Calculated properties

[RPBE//rev-vdW-DF2] conversion of adsorbed N(CH₃)₃ and adsorbed oxygen into adsorbed CH₃N(CH₂)CH₃ and adsorbed OH on Ru(0001) (remark: not checked against measurements): reaction energy relative to isolated adsorbed species, without coadsorbate interactions = 0.52 eV
[r2SCAN] low-density amorphous InGaZnO₄ (4.75 g/cm³), In atom (bonded to 5 O; 2.97 Å from the defect) at an O vacancy (charge +2; the missing O was bonded to 1 Ga and 2 Zn; nearest metals Ga at 2.5 Å, Zn at 2.8 Å, Zn at 2.9 Å, In at 3.0 Å and Ga at 3.7 Å) (remark: such values missed their lab check, which had only other elements; a learned potential made the glass): C_Q(¹¹⁵In) = -182 MHz, quadrupole asymmetry parameter η = 0.74
[rev-vdW-DF2] adsorbate-free monoclinic WO₃(001) surface, ordered monolayer of the phosphonic acid C4H11O3P (R-PO(OH)2 → RPO3H* + H*, R = butyl, H* on a surface anion), molecular coverage 3.69 nm⁻², 2 per periodic cell (remark: this kind of calculation missed its lab check; such changes were mostly too negative; protons moved, so the layer isn't quite the equation's product): ΔWF upon coating (vacuum-level offset, band bending not included) = -1.86 eV
[r²SCAN+rVV10] NiO(100), initially unterminated, after 5.8 O/nm² were exchanged for 2 Cl each, lateral cell area of 1.38 nm² (remark: a rebuilt layer, which a real surface needn't reach): HOMO level of the slab's upper half relative to vacuum = -6.01 eV, local LUMO energy in the slab's upper half (vacuum level as zero) = -5.56 eV
[transition-state theory on HSE06-D3(BJ)//r²SCAN+rVV10] SnF4(001), ligand transfer F* + Al(CH3)3 → CH3* + AlF(CH3)2, which hands CH3 to a top Sn atom (originally bonded to 6 F), 1.65 nm² cell (remark: r2SCAN+rVV10 missed its lab check on barriers; a higher saddle may lie on the way; a lower path may exist; its electronic state is in doubt): log10 of the first-order rate constant in s⁻¹ for reaction of the adsorbed reactant at 150 °C = 8.7, log10 of the first-order rate constant in s⁻¹ for reaction of the adsorbed reactant at 250 °C = 9.4, log10 of the first-order rate constant in s⁻¹ for reaction of the adsorbed reactant at 350 °C = 9.8
[r2SCAN] CaF2 (space group Fm-3m), vacancy of F, charge -1 (remark: such values missed their lab check, which had only other elements): Ca 2p core-electron binding energy shift ΔCEBE referenced to defect-free bulk (initial-state model, mean of 4 atoms at a distance of 2.3 Å from the defect centre) = -0.88 eV, F 1s core-electron binding energy shift ΔCEBE referenced to defect-free bulk (initial-state model, mean of 6 atoms at a distance of 2.8 Å from the defect centre) = -0.64 eV, F 1s core-electron binding energy shift ΔCEBE referenced to defect-free bulk (initial-state model, mean of 6 atoms at a distance of 3.9 Å from the defect centre) = -0.51 eV
[HSE06] Pd substituting for Mo in free-standing monolayer 2H-MoS₂ (remark: a hybrid suits the metal reservoir poorly; a lower bound, as the guest's own compounds aren't counted; not checked against measurements): defect formation energy in the neutral charge state, Mo-rich limit, bulk fcc Pd as the Pd reservoir = 5.36 eV, defect formation energy in the neutral charge state, S-rich limit, bulk fcc Pd as the Pd reservoir = 2.44 eV
[PBEsol on r²SCAN+rVV10 geometries] a shorted capacitor of polar (Pca21) Hf0.5Zr0.5O2 (001) between Ti-ended TiN(111) electrodes, 8 cation planes thick, ordered alloy, rock-salt TiN strained to fit the film, abrupt single-domain model, polarization counted from cubic fluorite, with Ti in place of all the outermost cations at its top interface (remark: not checked against measurements): energy asymmetry between the polar states, E(Pup) − E(P_down) = -0.24 J m⁻²